| Formula | Space group | measured | Functional | Result |
|---|---|---|---|---|
| O6Ra2ReSr | R-3 | - | DFT-HSE06 | maximum absolute site-projected moment within Re spheres 0.45 μ_B |
| Cu2Fe3NbO24P6 | P1 | - | DFT-HSE06 | maximum absolute site-projected moment within Fe spheres 4.05 μ_B; maximum absolute site-projected moment within Cu spheres 0.81 μ_B |
| NiSbSe4 | P2/m | - | DFT-HSE06 | maximum absolute site-projected moment within Ni spheres 1.01 μ_B |
| AgCl4CuLi | Imma | - | DFT-HSE06 | maximum absolute site-projected moment within Cu spheres 0.69 μ_B |
| Ag2AlMgS4 | I-4 | - | DFT-HSE06 | maximum absolute site-projected moment within Ag spheres 0.18 μ_B; maximum absolute site-projected moment within S spheres 0.11 μ_B |
| Cl2FRbV | P4/mmm | - | DFT-HSE06 | maximum absolute site-projected moment within V spheres 2.24 μ_B |
| NaCl2F8 | C2/c | - | DFT-HSE06 | maximum absolute site-projected moment within Cl spheres 0.14 μ_B |
| CsMo3O9 | C2/m | - | DFT-HSE06 | maximum absolute site-projected moment within Mo spheres 0.10 μ_B |
| BiNi4O8 | R-3 | - | DFT-HSE06 | maximum absolute site-projected moment within Ni spheres 1.67 μ_B; maximum absolute site-projected moment within O spheres 0.13 μ_B |
| O12P3Ti2Zn | R-3c | - | DFT-HSE06 | maximum absolute site-projected moment within Ti spheres 0.36 μ_B |
| Cl3LiV | C2/m | - | DFT-HSE06 | maximum absolute site-projected moment within V spheres 2.50 μ_B |
| Cl5MnRbTl2 | I4/mcm | - | DFT-HSE06 | maximum absolute site-projected moment within Mn spheres 4.32 μ_B |
| Bi2CoNiO6 | P21/c | - | DFT-HSE06 | maximum absolute site-projected moment within Ni spheres 1.65 μ_B; maximum absolute site-projected moment within O spheres 0.11 μ_B |
| BaCoF5 | P212121 | - | DFT-HSE06 | maximum absolute site-projected moment within Co spheres 3.15 μ_B; maximum absolute site-projected moment within F spheres 0.15 μ_B |
| RbNaMnBr4 | P21/m | - | DFT-HSE06 | maximum absolute site-projected moment within Mn spheres 4.39 μ_B |
| C22H24CuN14O6 | P-1 | - | DFT-HSE06 | maximum absolute site-projected moment within Cu spheres 0.73 μ_B |
| layered LiFeO2 | R-3m | LiFeO2 (tetragonal, I41/amd): ordered moment = 4.5 μB (for Fe, 77 K) | DFT-HSE06 | maximum absolute site-projected moment within Fe spheres 4.04 μ_B; maximum absolute site-projected moment within O spheres 0.33 μ_B |
| CdF6MoTl2 | Fm-3m | - | DFT-HSE06 | maximum absolute site-projected moment within Mo spheres 1.79 μ_B |
| Sr2MnSbO6 | I4/m | - | DFT-HSE06 | maximum absolute site-projected moment within Mn spheres 3.33 μ_B |
| CeAg3F8 | R-3m | - | DFT-HSE06 | maximum absolute site-projected moment within Ag spheres 0.24 μ_B |
| Ca2IrO6Sn | P21/c | - | DFT-HSE06 | maximum absolute site-projected moment within Ir spheres 0.51 μ_B |
| LuO6Pa2 | Immm | - | DFT-HSE06 | maximum absolute site-projected moment within Pa spheres 0.40 μ_B |
| Ti9Te16 | P2/m | - | DFT-HSE06 | maximum absolute site-projected moment within Ti spheres 1.01 μ_B |
| Cs2AcF6 | P-62m | - | DFT-HSE06 | maximum absolute site-projected moment within F spheres 0.24 μ_B |